Sn2GeS3 (space group Pnma, No. 62) by r2SCAN+rVV10 -> enthalpy of formation -0.44 eV/atom
Pb3Ti2O7 (lead titanium oxide) (space group Pmm2, No. 25) by r2SCAN+rVV10 -> enthalpy of formation -2.37 eV/atom